Computed values

Pt2In2Hf in C2/m, no. 12
functional: RPA@r2SCAN
remark: doubtful: it includes the strain energy of another functional's geometry
excess enthalpy over a mechanical mixture of P-3m1 Hf3Pt2 and P-3m1 In3Pt2: -104.7 meV per atom